Simulation summary

tetragonal Ta2IrAu [P4/mmm, No. 123] by DFT (r2SCAN) -> ε″ (interband, 0.5 eV) 55, ε″ (interband, 0.75 eV) 37, ε″ (interband, 1 eV) 32, ε″ (interband, 1.25 eV) 26, ε″ (interband, 1.5 eV) 22, ε″ (interband, 2 eV) 19
triclinic BaCeAg2Cl8 [P-1, No. 2] by r2SCAN+rVV10 -> Bader partial charge averaged over Ag sites 0.67 e, Bader partial charge averaged over Ba sites 1.62 e, Bader partial charge averaged over Ce sites 2.22 e, Bader partial charge averaged over Cl sites -0.65 e
monoclinic NiFe2Br8 [C2/m, No. 12] by r2SCAN+U+rVV10 -> calculated band gap 2.01 eV
hexagonal SnV3S6 [P63/mcm, No. 193] by DFT (r2SCAN) -> Bader partial charge averaged over Sn sites 1.19 e, Bader partial charge averaged over V sites 1.46 e, Bader partial charge averaged over S sites -0.93 e
monoclinic Cs4SnGeS6 [Cm, No. 8] by r2SCAN+rVV10 -> EFG Vzz (Sn) -13.8 ×10²¹ V/m², Sn quadrupolar asymmetry parameter ηQ 0.98, EFG Vzz (Ge) -9.91 ×10²¹ V/m², Ge quadrupolar asymmetry parameter ηQ 0.77, abs(CQ) for Ge 47.0 MHz, maximum germanium nuclear quadrupole resonance (NQR) frequency 7.44 MHz
triclinic C10H11ClCuN4O [P-1, No. 2] by r2SCAN+rVV10 -> nitrogen 2p occupation number per atom 3.4, VBM-referenced center of mass of the occupied N 2p partial DOS -4.83 eV, hydrogen 1s occupation number per atom 0.7, VBM-referenced center of mass of the occupied H 1s partial DOS -6.10 eV, chlorine 3p occupation number per atom 5.6, VBM-referenced center of mass of the occupied Cl 3p partial DOS -2.01 eV
hexagonal Zr4SnC2As [P-6m2, No. 187] by DFT (r2SCAN) -> formation enthalpy -1.01 eV/atom
tetragonal RaMoO3 [P4/mmm, No. 123] by r2SCAN+U -> net spin moment 0.00 μ_B/atom